Computed values

crystal  space group  case  theory  remark  formation enthalpy [eV]
Ga5Zn3Sr2  P-4m2  Va_Zn (q = 0) (4-fold site), 30-atom simulation cell, with respect to the elemental phases  PET-MAD-S 1.6 (machine-learned potential)  -  0.9
Ni2SrSb2  P4/nmm  Va_Ni (q = 0) (5-fold site), 30-atom simulation cell, with respect to the elemental phases  PBEsol  -  0.5
La3Ru2Zn9  C2/m  neutral La interstitial, 28-atom cell, from the pure elements  r2SCAN+rVV10  -  2.0
AgPd3Ba2Sb4  P-4m2  Ag_i (q = 0), 30-atom simulation cell, with respect to the elemental phases  r²SCAN  -  1.4
HgCd2SeTe2  P3m1  Hg_Cd (q = 0) (next to 4 Te), 36-atom simulation cell, with respect to the elemental phases  HSE06  doubtful: it includes the strain energy of another functional's geometry  0.6
Al3Pt2Y  P-3m1  N_i (q = 0), 54-atom simulation cell, with respect to the elemental phases  r²SCAN  -  -1.3
Cd6S5Se  P2/m  H_i (q = 0), 48-atom simulation cell, with respect to the elemental phases  PBEsol  -  0.4
ZnAuYLa  P4mm  Va_Y (q = 0), 32-atom simulation cell, with respect to the elemental phases  r2SCAN+SOC  doubtful: it includes the strain energy of another functional's geometry  1.5
Ir2ZrCa  P4/mmm  Zr_Ir (q = 0), 32-atom simulation cell, with respect to the elemental phases  r2SCAN+SOC  -  2.6
WMoGeSi3  P4/mmm  neutral Ge vacancy, 48-atom cell, from the pure elements  HSE06  doubtful: it includes the strain energy of another functional's geometry  2.8
CrAsSe  Pca2_1  Va_Cr (q = 0), 24-atom simulation cell, with respect to the elemental phases  r²SCAN  -  3.5
Al10Cu2Pt3  I4/mmm  Va_Al (q = 0) (next to 6 Al, 2 Cu and 2 Pt), 30-atom simulation cell, with respect to the elemental phases  r²SCAN  -  2.4